Calculated properties

When the etch step (*O)3Si(CH3) + H2O(g) → (*O)2Si(CH3)(OH) + *OH (H2O breaking the Si-O back bond) on a-SiO$_2$ surface at a coverage of 4.1 Si-CH$_3$ nm⁻² (at the Si that starts bonded to O at 1.62, O at 1.64, O at 1.67 and C at 1.85 Å, whose 1.62 Å bond breaks, 1.45 nm² cell) is calculated with r2SCAN+rVV10 (remark: may include the release of crowding strain; one patch of a glass that a learned potential made; one site of one small amorphous model), the bond length d_Si–O in the product for the bond formed in the reaction is 1.63 Å and the bond length d_O–H in the product for the bond formed in the reaction is 0.97 Å.